First-principles data

transition-state theory on ωB97M-V//r2SCAN+rVV10 gives the reaction [C4H9O3P]H* + Ru(EtCp)2 → [C4H9O3P]Ru(EtCp)* + EtCpH (Ru(EtCp)2 = bis(ethylcyclopentadienyl)ruthenium) at a full inhibitor layer of butylphosphonic acid (bound by BuPO3H2 + OH* → PC4H10O3* + H2O; 4.7 per nm²), less one molecule per cell, on amorphous Ta2O5 with 4.7 OH per nm² (1.27 nm² cell, gas at 10 Pa) (remark: not checked against measurements; from a constrained structure, not a true saddle; one patch of a glass that a learned potential made; the reference layer relaxed to a lower form; the slab has a lower form; with estimated vibrations) an activation energy for reaction out of the adsorbed state from the Arrhenius equation at 250 °C of 1.25 eV, a log10[k(250 °C)/s⁻¹] for the adsorbed precursor state reacting of 0.0, a decadic logarithm of the reverse reaction rate constant, k in s⁻¹, at 250 °C of 12.7 and a log10 of the reaction probability at 250 °C of -17.3. transition-state theory on ωB97M-V//r2SCAN+rVV10 predicts that the reaction O-H* + HfCpCl3 → O-Hf(C5H5)Cl2* + HCl (HfCpCl3 = trichloro(cyclopentadienyl)hafnium) on a-Al₂O₃ (7.2 OH/nm²) (cell footprint 1.11 nm², gas pressure set to 10 Pa) (remark: r2SCAN+rVV10 missed its lab check on sticking probabilities; a higher saddle may lie on the way; a lower path may exist; includes a surface proton's move; one patch of a glass that a learned potential made; other bonds change too; the slab has a lower form; with estimated vibrations) has an activation energy for reaction out of the adsorbed state from the Arrhenius equation at 250 °C of 1.03 eV and a log10[k(250 °C)/s⁻¹] for the adsorbed precursor state reacting of 3.6. transition-state theory on r2SCAN+rVV10 gives the reaction O-H* + GeCl4 → O-GeCl3* + HCl on a-SiO₂ (4.1 OH/nm²) (cell footprint 1.45 nm², gas pressure set to 10 Pa) (remark: this method missed its lab check on sticking probabilities; a higher saddle may lie on the way; one patch of a glass that a learned potential made; the adsorbed and transition states count from slightly different forms of the surface; the slab has a lower form) an activation energy for reaction out of the adsorbed state from the Arrhenius equation at 250 °C of 0.88 eV, a log10 of the attempt frequency for reaction from the adsorbed state in s⁻¹ at 250 °C of 11.5 and a log10[k(250 °C)/s⁻¹] for the adsorbed precursor state reacting of 3.1. transition-state theory on r2SCAN+rVV10 predicts that the reaction Ti(NMe2)4 → C8H23N4Ti* + H* (by C-H scission; Ti(NMe2)4 = tetrakis(dimethylamido)titanium) on clean W(110) (cell footprint 1.13 nm², gas pressure set to 10 Pa) (remark: this method missed its lab check on sticking probabilities) has an activation energy for reaction out of the adsorbed state from the Arrhenius equation at 250 °C of 0.26 eV, a log10 of the attempt frequency for reaction from the adsorbed state in s⁻¹ at 250 °C of 13.1, a log10[k(250 °C)/s⁻¹] for the adsorbed precursor state reacting of 10.6, a decadic logarithm of the reverse reaction rate constant, k in s⁻¹, at 250 °C of -0.5 and a log10 of the reaction probability at 250 °C of 0.0. transition-state theory on r2SCAN+rVV10 predicts that the reaction N-H* + Ru(EtCp)(NC4H4) → N-Ru(EtCp)* + pyrrole (Ru(EtCp)(NC4H4) = (ethylcyclopentadienyl)(pyrrolyl)ruthenium) on non-crystalline Si₃N₄ with 4.3 surface NH₂ and 4.3 surface NH per square nanometer (cell footprint 1.16 nm², gas pressure set to 10 Pa) (remark: this method missed its lab check on sticking probabilities; its edge-sharing tetrahedra may be unusually reactive; one patch of a glass that a learned potential made; the slab has a lower form) has an activation energy for reaction out of the adsorbed state from the Arrhenius equation at 250 °C of 1.13 eV, a log10 of the attempt frequency for reaction from the adsorbed state in s⁻¹ at 250 °C of 12.2, a log10[k(250 °C)/s⁻¹] for the adsorbed precursor state reacting of 1.4 and a log10 of the reaction probability at 250 °C of -14.9. transition-state theory on r2SCAN+rVV10 gives the reaction O-H* + MoO2Cl2 → O-MoO2Cl* + HCl on hydroxylated (1̄11) surface of monoclinic ZrO₂, with 4.5 bridging OH groups per nm² (cell footprint 1.33 nm², gas pressure set to 10 Pa) (remark: this method missed its lab check on sticking probabilities; a higher saddle may lie on the way; includes a rearrangement of the surface; the saddle covers only part of the step) an activation energy for reaction out of the adsorbed state from the Arrhenius equation at 250 °C of 0.50 eV, a log10 of the attempt frequency for reaction from the adsorbed state in s⁻¹ at 250 °C of 12.3 and a log10[k(250 °C)/s⁻¹] for the adsorbed precursor state reacting of 7.5. transition-state theory on rev-vdW-DF2//r2SCAN+rVV10 predicts that the reaction Ru(cymene)(chd) → C16H21Ru* + H* (by C-H scission; Ru(cymene)(chd) = (1,3-cyclohexadiene)(p-cymene)ruthenium) at a full inhibitor layer of butanethiol (bound by BuSH → C4H9S* + ½ H2; 5.7 per nm²) on bare Ru(0001) (1.57 nm² cell, gas at 10 Pa) (remark: not checked against measurements; from a constrained structure, not a true saddle; with estimated vibrations) has an activation energy for reaction out of the adsorbed state from the Arrhenius equation at 250 °C of 6.78 eV, a log10[k(250 °C)/s⁻¹] for the adsorbed precursor state reacting of -53.0 and a log10 of the reaction probability at 250 °C of -67.4. transition-state theory on rev-vdW-DF2//r2SCAN+rVV10 predicts that the reaction Zr(NMe2)4 → C8H23N4Zr* + H* (by C-H scission; Zr(NMe2)4 = tetrakis(dimethylamido)zirconium) at a full inhibitor layer of acetic acid (bound by AcOH → C2H3O2* + ½ H2; 6.7 per nm²) on clean Cu(111) (cell footprint 1.48 nm², gas pressure set to 10 Pa) (remark: not checked against measurements; an unconfirmed saddle; the inhibitors move aside, over an unknown barrier; with estimated vibrations) has an activation energy for reaction out of the adsorbed state from the Arrhenius equation at 250 °C of 1.17 eV, a log10[k(250 °C)/s⁻¹] for the adsorbed precursor state reacting of -0.6, a decadic logarithm of the reverse reaction rate constant, k in s⁻¹, at 250 °C of 5.2 and a log10 of the reaction probability at 250 °C of -16.0. transition-state theory on r2SCAN+rVV10 gives the reaction C4H9S* + H2O → BuSH + OH* at a full inhibitor layer of butanethiol (bound by BuSH + OH* → C4H9S* + H2O; 2.7 per nm²) on amorphous TiO2 with 4.1 OH per nm² (1.46 nm² cell, gas at 10 Pa) (remark: this method missed its lab check on layers' densities and losses; one patch of a glass that a learned potential made) an activation energy for reaction out of the adsorbed state from the Arrhenius equation at 250 °C of 0.50 eV, a log10 of the attempt frequency for reaction from the adsorbed state in s⁻¹ at 250 °C of 12.5, a log10[k(250 °C)/s⁻¹] for the adsorbed precursor state reacting of 7.7, a decadic logarithm of the reverse reaction rate constant, k in s⁻¹, at 250 °C of 7.3, an Arrhenius desorption energy E_des of the gaseous product, T = 250 °C of 0.83 eV and a log10 of the prefactor of desorption of the gaseous product in s⁻¹ at 250 °C of 17.3. transition-state theory on r2SCAN+rVV10 gives the reaction [C2F3O2]* + HfCp(NMe2)3 → NMe2* + [C2F3O2]Hf(C5H5)(NMe2)2* (HfCp(NMe2)3 = (cyclopentadienyl)tris(dimethylamido)hafnium) at a full inhibitor layer of CF3COOH (bound by CF3COOH + OH* → C2O2F3* + H2O; 4.2 per nm²) on amorphous HfO2 with 6.7 OH per nm² (1.19 nm² cell, gas at 10 Pa) (remark: not checked against measurements; an unconfirmed saddle; one patch of a glass that a learned potential made; with estimated vibrations) an activation energy for reaction out of the adsorbed state from the Arrhenius equation at 250 °C of 1.27 eV, a log10 of the attempt frequency for reaction from the adsorbed state in s⁻¹ at 250 °C of 10.6, a log10[k(250 °C)/s⁻¹] for the adsorbed precursor state reacting of -1.6, a decadic logarithm of the reverse reaction rate constant, k in s⁻¹, at 250 °C of 5.1 and a log10 of the site-normalized forward reaction rate in s⁻¹ at 250 °C, treating the reaction as irreversible of -10.5. transition-state theory on rev-vdW-DF2//r2SCAN+rVV10 predicts that the reaction ZnEt2 → C4H9Zn* + H* (by C-H scission; ZnEt2 = diethylzinc) on clean Mo(110) (cell footprint 1.12 nm², gas pressure set to 10 Pa) (remark: this method missed its lab check on sticking probabilities; with estimated vibrations) has an activation energy for reaction out of the adsorbed state from the Arrhenius equation at 250 °C of 0.16 eV, a log10[k(250 °C)/s⁻¹] for the adsorbed precursor state reacting of 11.8 and a log10 of the reaction probability at 250 °C of 0.0. transition-state theory on ωB97M-V//r2SCAN+rVV10 gives the reaction O-H* + MoO2Cl2 → O-MoO2Cl* + HCl at a full inhibitor layer of (dimethylamino)trimethylsilane (bound by SiMe3(NMe2) + H* → SiC3H9* + C2H7N; 2.7 per nm²) on a-MoO₃ surface (4.1 OH nm⁻²) representing the native oxide of molybdenum (cell footprint 1.46 nm², gas pressure set to 10 Pa) (remark: not checked against measurements; a surface atom is drawn up, over an unknown barrier; from a constrained structure, not a true saddle; one patch of a glass that a learned potential made; the products lie above the transition state; with estimated vibrations) an activation energy for reaction out of the adsorbed state from the Arrhenius equation at 400 °C of 0.39 eV, a log10[k(400 °C)/s⁻¹] for the adsorbed precursor state reacting of 10.3 and a log10 of the reaction probability at 400 °C of -4.6. transition-state theory on r2SCAN+rVV10 gives the reaction [C6H13S]* + Ru(tmm)(CO)3 → [C6H13S]Ru(tmm)(CO)2* + CO (Ru(tmm)(CO)3 = tricarbonyl(trimethylenemethane)ruthenium) at a full inhibitor layer of hexanethiol (bound by HexSH → C6H13S* + ½ H2; 5.6 per nm²), less one molecule per cell, on bare TiN(100) slab (cell footprint 1.78 nm², gas pressure set to 10 Pa) (remark: not checked against measurements; a higher saddle may lie on the way; an unconfirmed saddle; its electronic state is in doubt; other bonds change too; with estimated vibrations) an activation energy for reaction out of the adsorbed state from the Arrhenius equation at 250 °C of 2.89 eV, a log10 of the attempt frequency for reaction from the adsorbed state in s⁻¹ at 250 °C of 11.3 and a log10[k(250 °C)/s⁻¹] for the adsorbed precursor state reacting of -16.5.